Calculated properties

ordered Ta0.25Nb0.75S2 (P2/m, #10) ((001) plane strained biaxially by -1.5%) was studied in PBEsol, where its lattice parameter along the a axis equals 6.118 Å, its cell parameter along the b axis equals 3.244 Å, its cell length c equals 11.26 Å, its density equals 5.322 g/cm³, its nearest-neighbor distance averaged over all atoms equals 2.412 Å and its smallest first-neighbour distance of niobium equals 2.412 Å.
Within r²SCAN, ZnSiCl6 (P3, #143) is found to have an atomic volume of 22.1 Å^3/atom.
Within PBE+D3(BJ), MgZnAsI (P3m1) is found to have an electron effective mass of 0.06 m₀.
MoSSe (P-3m1, #164) was studied in GW (G0W0@PBE) (remark: doubtful), where its computed minimum direct band gap equals 2.013 eV.
Within PBEsol, ordered AlP0.875As0.125 (Pmm2, #25) (uniaxial strain ε = +2% along [010]) is found to have a hole effective mass m_h* harmonically averaged over directions of 0.330 m₀, an E_strain of 2.975 meV atom⁻¹ and a longitudinal stress in uniaxial tension (+) or compression (−) of 2.303 GPa.
Ta3Nb2C5 (C2/m) (+1% biaxial strain in the (001) plane) was studied in PBEsol, where its average DOS within approximately ±0.2 eV of the Fermi level equals 0.333 states/eV per atom, its E_strain equals 4.777 meV atom⁻¹ and its half-trace of the in-plane stress tensor (compression negative) equals 6.997 GPa.
CdPtGe2O4 (Cm) was studied in PBE (remark: doubtful: it includes the strain energy of another functional's geometry), where its formation energy equals -0.71 eV per atom.
Within PBE, RuCoSi2 (P21, #4) (under +2.4% shear between [010] and [100]) is found to have an average DOS within approximately ±0.2 eV of the Fermi level of 0.329 states/eV per atom, a spin polarization near the Fermi level of -19.73 % and a maximum local spin moment of 0.831 μB.
Al3TaO7 (C2221) was studied in HSE06@PBE, where its computed bandgap equals 4.61 eV.
Ca2MgF6 (P-3m1, #164) was studied in PBE, where its formation energy equals -3.72 eV per atom.
WVSb2 (P-6m2, #187) was studied in MACE-MPA-0 (machine-learned potential) (remark: doubtful: it relaxed to a cell whose proportions differ from the given one's by over 8%), where its bulk elastic modulus equals 95 GPa.
Within r2SCAN+rVV10, CoPt3Si8 (Pmmm, #47) (remark: doubtful: it includes the strain energy of another functional's geometry) is found to have a formation energy of -0.45 eV per atom.
InGa3TeSe3 (P3m1, #156) ((0001) plane strained biaxially by -0.75%) was studied in PBE+D3(BJ) (remark: without LO-TO splitting), where its highest optical phonon frequency at Γ equals 299 1/cm.
PtS2 (P-3m1) (+0.8% biaxial strain in the (0001) plane) was studied in r2SCAN+D3(BJ)-ATM (remark: doubtful: it relaxed to a cell whose proportions differ from the given one's by over 8%), where its E_strain equals 1.622 meV atom⁻¹ and its half-trace of the in-plane stress tensor (compression negative) equals 1.709 GPa.
PdMoTe4 (P-3m1, #164) (external pressure of 1.5 GPa) was studied in rev-vdW-DF2, where its lattice parameter along the a axis equals 3.815 Å, its cell length c equals 11.71 Å, its density equals 8.017 g/cm³, its nearest-neighbor distance averaged over all atoms equals 2.716 Å, its smallest first-neighbour distance of molybdenum equals 2.767 Å and its longest center-to-vertex distance in the Mo coordination polyhedron equals 2.767 Å.
Within PBEsol, PbCdS2 (P4/mmm, #123) (external pressure of 6 GPa) is found to have an average DOS within approximately ±0.2 eV of the Fermi level of 0.147 states/eV per atom.